Calculated properties

formula; symmetry; theory; result
SnGe2Te2Se; #36; r2SCAN+rVV10; theoretical direct gap Eg,dir with spin-orbit coupling included 0.61 eV
URuS3; #62; DFT-r2SCAN; "elastic stiffness constant C11 245 GPa; elastic stiffness constant C12 77.3 GPa; elastic stiffness constant C13 99.1 GPa; elastic stiffness constant C22 205 GPa; elastic stiffness constant C23 62.3 GPa; elastic stiffness constant C33 139 GPa"
WSe6AtCl6; P-1; r2SCAN+rVV10; "NN Se–Se separation 2.29 Å; dNN(W–Cl) 2.32 Å; dNN(Se–At) 2.82 Å"
Ru2Rh5Pt2; P-1; DFT-r2SCAN; "bare intraband plasma frequency ħω_p 6.07 eV; smallest principal Drude plasma energy ħω_p 5.79 eV; lowest-energy plasmon 9.00 eV; Q_LSP (−ε′/ε″) at 633 nm 1.0; percentage of solar radiation absorbed by an opaque slab 17 %; visible light transmittance of a 10 nm film 9 %"